DFT results

Calculations on K$_3$Au$_3$Sb$_2$ [R$\bar{3}$m] (carriers: electrons) with a thermal average over PBEsol's bands (fitted to HSE06's, with spin-orbit coupling) yield an electron conductivity effective mass of 0.23 m0.